formula; symmetry; method; formation energy from the elements [eV atom⁻¹]
TlHf2Te6; Amm2, orthorhombic; r²SCAN+rVV10; -0.69